According to r2SCAN+rVV10, fluorinated anatase TiO2(101), with 5.2 terminal F and 5.2 bridging F per nm², after adsorbing 1.7 HF per nm² (A = 1.16 nm² per surface cell) (remark: a rebuilt layer, which a real surface needn't reach; from a provisional projection) has a ⟨ICOHP⟩ of intact O–Ti back bonds before modification (lifted surface O bearing 2 added H) of -3.85 eV and a post-modification average ICOHP of the intact back-bonds to Ti from a raised surface O coordinated to 2 added H of -2.66 eV.